LAK run on RuPtCuAl3 (I4/mmm) (remark: doubtful: it includes the strain energy of another functional's geometry) finished: alloy formation enthalpy from the P4/mmm parent compounds Ru2CuAl3 and Pt2CuAl3 = -46.42 meV per atom
PBEsol run on RuPt3Cu2Al6 (I4mm) (remark: doubtful: the cell and its end members may not have kept one structure) finished: alloy formation enthalpy from the P4/mmm parent compounds Ru2CuAl3 and Pt2CuAl3 = -13.34 meV per atom
r2SCAN run on intermetallic Ru3PtCu2Al6 (I4mm, No. 107) (remark: doubtful: the cell and its end members may not have kept one structure) finished: alloy formation enthalpy from the P4/mmm parent compounds Ru2CuAl3 and Pt2CuAl3 = -26.61 meV per atom